Simulation summary

Q: What does HISS + one-dimensional multiphonon theory with HSE06 coupling give for the Hg_{Si} defect in beta-trisilicon tetranitride (net magnetization 1 μB (q = -3), 0 μB (q = -4)) (remark: it has rearranged away from the named sites; one charge is never the lowest (negative U); an unsure charge correction; other routes probably dominate; the repulsion is overstated; such values missed their lab check badly, and real capture can be far faster)?
A: The direct multiphonon capture cross-section at 300 K (electron capture at charge -3) is 5.3e-24 cm².

Q: What does r²SCAN + one-dimensional multiphonon theory with HSE06 coupling give for the V_{O}–N_{O} pair in indium gallium zinc oxide (InGaZnO4) in P2/m (no cation disorder, O site with first shell of 2 Ga + 2 Zn at mean distance 1.99 Å and O site with first shell of 2 Ga + 2 Zn at mean distance 2.03 Å, net spin moment 1 μB in charge state 0 and 0 μB in charge state -1) (remark: one charge is never the lowest (negative U); one charge would lose its carrier to a band; from an extrapolated curve; other routes probably dominate; such values missed their lab check badly, and real capture can be far faster)?
A: The direct multiphonon capture cross-section at 300 K (hole capture at charge -1) is 1.7e-17 cm².